wurtzite InP in P63mc, interstitial H
functional: the study of a defect (r²SCAN+rVV10, against HSE06's band edges)
ΔE_f of the defect at midgap under optimal growth conditions for its formation: 1.72 eV

TeSeO4 in Ima2, bismuth-on-tellurium substitution
functional: the study of a defect (r²SCAN, against HSE06's band edges, with one trapped carrier's self-interaction removed)
ΔE_f of the defect at midgap under optimal growth conditions for its formation: 0.09 eV
E_form (lowest-energy defect site, midgap E_F, growth conditions favouring the defect): 0.09 eV

tellurium pentoxide (Te2O5) in P21, protactinium-on-tellurium substitution
functional: the study of a defect (r²SCAN, against HSE06's band edges)
ΔE_f of the defect at midgap under optimal growth conditions for its formation: 1.42 eV

zincblende gallium monoarsenide in F-43m, copper at an interstitial site
functional: the study of a defect (r²SCAN, against HSE06's band edges)
ΔE_f of the defect at midgap under optimal growth conditions for its formation: 1.68 eV
formation energy of interstitial Cu at mid-gap, referenced to elemental Cu: 1.68 eV

In4Sn3O12 in P-1, silver-on-indium substitution
functional: the study of a defect (r²SCAN, against HSE06's band edges)
ΔE_f of the defect at midgap under optimal growth conditions for its formation: 2.15 eV

MgHgSi2P4 in I-4, potassium at an interstitial site
functional: the study of a defect (r²SCAN, against HSE06's band edges)
ΔE_f of the defect at midgap under optimal growth conditions for its formation: 3.62 eV
interstitial formation energy at mid-gap (elemental reference): 1.91 eV

Ag2SnSe3 in Cc, hydrogen at an interstitial site
functional: the study of a defect (r²SCAN+rVV10, against HSE06's band edges)
ΔE_f of the defect at midgap under optimal growth conditions for its formation: 0.99 eV

arsenic monosulfide (As4S4) in C2/c, sodium at an interstitial site
functional: the study of a defect (r²SCAN+rVV10, against HSE06's band edges)
ΔE_f of the defect at midgap under optimal growth conditions for its formation: 1.25 eV
interstitial formation energy at mid-gap (elemental reference): -0.98 eV

zinc-blende AlP in F-43m, interstitial H
functional: the study of a defect (r²SCAN, against HSE06's band edges)
ΔE_f of the defect at midgap under optimal growth conditions for its formation: 1.92 eV

Ba2Y2O5 in C2/m, interstitial Fe
functional: the study of a defect (r²SCAN, against HSE06's band edges)
ΔE_f of the defect at midgap under optimal growth conditions for its formation: 1.81 eV
interstitial formation energy at mid-gap (elemental reference): 1.81 eV

Al2Mo3O12 in Pbcn, Bi on Mo's site
functional: the study of a defect (r²SCAN, against HSE06's band edges)
ΔE_f of the defect at midgap under optimal growth conditions for its formation: 4.98 eV

diindium pentatelluride(II), hydrogen at an interstitial site
functional: the study of a defect (r²SCAN+rVV10, against HSE06's band edges)
ΔE_f of the defect at midgap under optimal growth conditions for its formation: 1.35 eV

Ba2Si3O8 in P21, interstitial H
functional: the study of a defect (r²SCAN, against HSE06's band edges)
ΔE_f of the defect at midgap under optimal growth conditions for its formation: 0.94 eV

La4Bi2O9 in P1, manganese-on-bismuth substitution
functional: the study of a defect (r²SCAN, against HSE06's band edges)
ΔE_f of the defect at midgap under optimal growth conditions for its formation: 0.48 eV

lead sulphide (PbS) in Cmcm, sodium at an interstitial site
functional: the study of a defect (r²SCAN+rVV10, against HSE06's band edges)
ΔE_f of the defect at midgap under optimal growth conditions for its formation: 0.95 eV
interstitial formation energy at mid-gap (elemental reference): -0.31 eV

stannic sulfide (SnS2) in Fd-3m, hydrogen at an interstitial site
functional: the study of a defect (r²SCAN, against HSE06's band edges)
ΔE_f of the defect at midgap under optimal growth conditions for its formation: 0.51 eV

CaTi2O5 in Pmmn, Sb on Ti's site
functional: the study of a defect (r²SCAN, against HSE06's band edges)
ΔE_f of the defect at midgap under optimal growth conditions for its formation: 0.26 eV
E_form (lowest-energy defect site, midgap E_F, growth conditions favouring the defect): 0.26 eV

MgBeSi2P4 in I-4, silver-on-magnesium substitution
functional: the study of a defect (r²SCAN, against HSE06's band edges)
ΔE_f of the defect at midgap under optimal growth conditions for its formation: 0.58 eV
E_form (lowest-energy defect site, midgap E_F, growth conditions favouring the defect): 0.58 eV

PZT 40/60 (Pb5Zr2Ti3O15) in Pmm2, silver at an interstitial site
functional: the study of a defect (r²SCAN, against HSE06's band edges)
ΔE_f of the defect at midgap under optimal growth conditions for its formation: 2.18 eV
interstitial formation energy at mid-gap (elemental reference): 2.18 eV

Sc2S3 in Fddd, P on S's site
functional: the study of a defect (r²SCAN, against HSE06's band edges)
ΔE_f of the defect at midgap under optimal growth conditions for its formation: 1.55 eV

In6MoO12 in R-3, silver at an interstitial site
functional: the study of a defect (r²SCAN, against HSE06's band edges)
ΔE_f of the defect at midgap under optimal growth conditions for its formation: 2.18 eV
interstitial formation energy at mid-gap (elemental reference): 2.18 eV

Ba2Ta2O7 in Cmcm, rubidium-on-barium substitution
functional: the study of a defect (r²SCAN, against HSE06's band edges)
ΔE_f of the defect at midgap under optimal growth conditions for its formation: 0.86 eV

Mg2Ge2As3P in C2, interstitial Al
functional: the study of a defect (r²SCAN, against HSE06's band edges)
ΔE_f of the defect at midgap under optimal growth conditions for its formation: 3.53 eV
interstitial formation energy at mid-gap (elemental reference): 2.23 eV

Cu2CdGeTe3Se in Cm, titanium-on-copper substitution
functional: the study of a defect (r²SCAN+rVV10, against HSE06's band edges)
ΔE_f of the defect at midgap under optimal growth conditions for its formation: 2.30 eV

chalcopyrite MgGeSb2, gallium-on-germanium substitution
functional: the study of a defect (r²SCAN+rVV10, against HSE06's band edges)
ΔE_f of the defect at midgap under optimal growth conditions for its formation: -0.07 eV

BaNd2S4 in Pnma, phosphorus-on-sulfur substitution
functional: the study of a defect (r²SCAN+rVV10, against HSE06's band edges)
ΔE_f of the defect at midgap under optimal growth conditions for its formation: 1.31 eV

Hf2ON2 in P1, silicon at an interstitial site
functional: the study of a defect (r²SCAN, against HSE06's band edges)
ΔE_f of the defect at midgap under optimal growth conditions for its formation: 1.76 eV
interstitial formation energy at mid-gap (elemental reference): 0.85 eV

ordered Cd0.75Zn0.25Te in I-42m, lithium at an interstitial site
functional: the study of a defect (r²SCAN, against HSE06's band edges)
ΔE_f of the defect at midgap under optimal growth conditions for its formation: 0.13 eV
interstitial formation energy at mid-gap (elemental reference): -1.10 eV

ordered In1.5Al0.5O3 in R-3, silver at an interstitial site
functional: the study of a defect (r²SCAN, against HSE06's band edges)
ΔE_f of the defect at midgap under optimal growth conditions for its formation: 3.56 eV
interstitial formation energy at mid-gap (elemental reference): 3.56 eV

silicon(IV) oxide (SiO2) in Ibam, copper-on-silicon substitution
functional: the study of a defect (r²SCAN, against HSE06's band edges)
ΔE_f of the defect at midgap under optimal growth conditions for its formation: 3.09 eV

Cd2GeAs4 in Pnma, fluorine at an interstitial site
functional: the study of a defect (r²SCAN, against HSE06's band edges)
ΔE_f of the defect at midgap under optimal growth conditions for its formation: 0.82 eV
interstitial formation energy at mid-gap (elemental reference): -2.72 eV

Rb4SnO3 in Pbca, oxygen-on-tin antisite
functional: the study of a defect (r²SCAN+rVV10, against HSE06's band edges, with one trapped carrier's self-interaction removed)
ΔE_f of the defect at midgap under optimal growth conditions for its formation: 4.24 eV